Computed values

PET-MAD-S 1.6 (machine-learned potential) predicts that an isolated sheet of MoW₂Se₃Te₃ (remark: doubtful: the cell and its end members may not have kept one structure) has a ΔE_mix vs. isostructural 2D WSeTe and 2D MoSeTe of 3.032 meV atom⁻¹.